First-principles data

* NbTiO4 (space group I-4m2), -2% uniaxial deformation along [001]: DFT (PBEsol) magnetic moment per atom 0.08 μB/atom